Simulation summary

formula; space group; case; theory; remark; result
MgZrIrAl; No. 216; -; PBEsol; -; "lowest optical phonon frequency at Γ (imaginary shown as negative) 150.9 cm^-1; one-third of the trace of the high-frequency dielectric tensor 19.24; long-wavelength index of refraction (isotropic average) 4.387; ne − no 0.000"
Os4FeGa5; P4/mmm; -; PET-OMat-S (machine-learned potential); -; lowest optical phonon frequency at Γ (imaginary shown as negative) 46.75 cm^-1
MnCo2InN; No. 123; -; HSE06; -; total magnetic moment per atom 1.2 Bohr magnetons per atom
FeOI; No. 13; -; LDA+U; -; total magnetic moment per atom 0.0 Bohr magnetons per atom
Hf4ZrTi3O4; Cm; -1.6% biaxial strain in the (010) plane; PBEsol; -; "density of electronic states g(E) within roughly 0.4 eV on either side of the Fermi level 0.367 states/eV per atom; E_strain 9.049 meV/atom; mean in-plane stress σ∥ (positive = tensile) -6.596 GPa"
Ge3Si4C3; No. 8; external pressure of 8 GPa; HSE06; doubtful: the cell's symmetry or starting geometry may have kept it from a lower structure; atomic volume 13 Å³/atom
C12H4F4Cl2Se2; No. 2; -; HSE06+D3; doubtful; electron effective mass m* 3.77 m_e
CsICl6; No. 148; -4.5% biaxial strain in (0001), no Poisson relaxation; PBEsol; -; electron effective mass m* 1.09 m_e
Ag2Al; No. 65; +0.5% strain applied along the [010] axis; SevenNet-l3i5 (machine-learned potential); -; atomic volume 17 Å³/atom
Sc5Ta4S; No. 139; -; PET-OMat-S (machine-learned potential); -; formation enthalpy -0.3 eV/atom
MoWAl6; C2/m; -; vdW-DF-C09; -; total magnetic moment per atom 0.0 Bohr magnetons per atom
BaSrAl4Se4Te4; No. 21; -; PBEsol; -; "photon energy at which the absorption coefficient reaches 10 μm⁻¹ 2.870 eV; R at 589 nm 25.31 %; RI at 589 nm 3.025; k (589 nm) 0.000; RI at 193 nm 1.503; k (193 nm) 2.263"
Sc3CoAl3Ge2; No. 189; -; PBEsol; without LO-TO splitting; top zone-centre optical mode 388 cm^-1
Mn6O; No. 162; -1.5% strain applied along the [11-20] axis; r2SCAN; -; atomic volume 10 Å³/atom
C4H16Cl6N2Pt; No. 71; -2.4% strain applied along the [100] axis; evGW@r²SCAN; -; theoretical minimum direct band gap 5.799 eV
Hf2Ta3Al6; No. 65; -; MN12-L; -; density of electronic states g(E) within roughly 0.4 eV on either side of the Fermi level 0.474 states/eV per atom
SnPtS3Te; No. 156; -; r²SCAN+rVV10; -; "a-axis lattice constant 3.688 Å; cell parameter along the c axis 11.70 Å; theoretical density 6.477 g cm⁻³; average nearest-neighbour interatomic distance 2.554 Å; shortest bond length from Pt to its first coordination sphere 2.423 Å; maximum distance from Pt to its first-shell neighbors 2.426 Å"
CrPd2Ag; No. 123; -; PET-OMat-S (machine-learned potential); -; lowest optical phonon frequency at Γ (imaginary shown as negative) 117.4 cm^-1
K2CdGe; Cmcm; at 1 GPa; r2SCAN; -; theoretical E_gap 0.2 eV
HfZrGe2As2; No. 99; -; r2SCAN; -; atomic volume 19 Å³/atom
TiNi2Pd2Cu3; P4mm; -; PET-OMat-S (machine-learned potential); without LO-TO splitting; top zone-centre optical mode 267 cm^-1
Ni5Cu2Sn; I4/mmm; -; HSE06; -; density of electronic states g(E) within roughly 0.2 eV on either side of the Fermi level 0.401 states/eV per atom
TiCo; No. 123; at the lattice parameters of TiIr; r2SCAN; -; "density of electronic states g(E) within roughly 0.2 eV on either side of the Fermi level 0.714 states/eV per atom; mean magnitude of the group velocity on the Fermi surface 3.977 10⁵ m/s; spin polarization around the Fermi energy 30.93 %; maximum local spin moment 1.577 μ_B"
Hf3ZrO8; No. 38; -; GW (G₀W₀@HSE06); -; theoretical E_gap 6.5 eV